DFT results

| Compound | Space group | Case | Method | Remark | vF (Fermi-surface average) [×10⁵ m/s] |
|---|---|---|---|---|---|
| CsCl-type YTl | Pm-3m | r2SCAN structure | hybrid DFT (HSE06) | - | 8.03 |
| LaIr3Ge2 | #191 | after r2SCAN structural relaxation | DFT (r2SCAN) | - | 8.66 |
| RbAu3Ga2 | #62 | r2SCAN-relaxed structure, b < c < a | DFT (PBEsol) | - | 5.36 |
| MgZn2-type KNa2 | - | after r2SCAN structural relaxation | hybrid DFT (HSE06) | a lower, magnetic state may exist | 8.10 |
| AuAl | #11 | after r2SCAN structural relaxation, unit cell with b < a < c | DFT (r2SCAN) | - | 11.8 |
| B2 ScAg | - | after r2SCAN structural relaxation | hybrid DFT (HSE06) | - | 7.42 |
| Hf4CuP | #124 | after r2SCAN structural relaxation | r2SCAN + SOC | - | 3.06 |
| CuSe | Cmcm | r2SCAN structure, axes a < b < c | DFT (PBEsol) | - | 5.10 |
| CaPdAl | #57 | DFT-r2SCAN optimised structure, c0 < a0 < b0 | DFT (PBEsol) | - | 5.70 |
| BaRu2P2 | #139 | after r2SCAN structural relaxation | DFT (PBEsol) | - | 5.16 |
| SrPdIn | #62 | after r2SCAN structural relaxation, unit cell with b < a < c | DFT (r2SCAN) | - | 5.80 |
| LaTiGe3 | P63/mmc | r2SCAN structure | DFT (PBEsol) | - | 4.99 |
| Y3Cu4Sn4 | Immm | r2SCAN structure, axes a < b < c | DFT (PBEsol) | - | 6.28 |
| Rb2Au3Tl | #51 | structure optimized with r2SCAN, axes chosen so that c > b > a | LAK | - | 6.77 |
| SrPdSn3 | I4mm | r2SCAN structure | LAK | - | 8.59 |
| Lu3Cu4Ge4 | #71 | structure optimized with r2SCAN, axes chosen so that c > b > a | DFT (PBEsol) | - | 6.23 |
| CaIrSn2 | #63 | r²SCAN meta-GGA geometry, axes labelled b, c, a from longest to shortest | r2SCAN + SOC | - | 6.05 |
| LiIrSn4 | #140 | after r2SCAN structural relaxation | r2SCAN + SOC | - | 5.64 |
| B19 WIr | - | after r2SCAN structural relaxation, unit cell with b < a < c | DFT (PBEsol) | - | 6.66 |
| Li2MgTl | Fm-3m | r2SCAN structure | DFT (r2SCAN) | - | 10.8 |
| B82-Zr2Al | - | after r2SCAN structural relaxation | r2SCAN + SOC | - | 3.89 |
| CuAu-type NaBi | - | after r2SCAN structural relaxation | hybrid DFT (HSE06) | without dispersion, so weakly bound layers or chains may lie too far apart; the lattice has imaginary phonons at 295 K in one or more functionals | 15.4 |
| Ca2InN | #63 | r²SCAN meta-GGA geometry, axes labelled b, c, a from longest to shortest | r2SCAN + SOC | - | 5.11 |
| zirconium ruthenium phosphide | #62 | after r2SCAN structural relaxation, unit cell with b < a < c | r2SCAN + SOC | - | 3.02 |
| YMgZn | #189 | after r2SCAN structural relaxation | r2SCAN + SOC | - | 4.10 |
| tetragonal pentamolybdenum trisilicide | - | after r2SCAN structural relaxation | DFT (PBEsol) | - | 3.54 |
| simple cubic antimony | - | after r2SCAN structural relaxation | DFT (r2SCAN) | without dispersion, so weakly bound layers or chains may lie too far apart; the lattice has imaginary phonons at 295 K in one or more functionals | 16.9 |
| V8N | P42/mnm | r2SCAN structure | hybrid DFT (HSE06) | - | 3.42 |
| MoTe2 | P21/m | r2SCAN structure, axes b < a < c | LAK | without dispersion, so weakly bound layers or chains may lie too far apart; its Fermi surface is small, so slight doping could change this greatly | 2.77 |
| CaNiGe2 | #63 | DFT-r2SCAN optimised structure, c0 < a0 < b0 | hybrid DFT (HSE06) | - | 8.34 |
| BaPd2P2 | #123 | after r2SCAN structural relaxation | r2SCAN + SOC | - | 8.96 |
| hcp zirconium | - | after r2SCAN structural relaxation | hybrid DFT (HSE06) | - | 5.81 |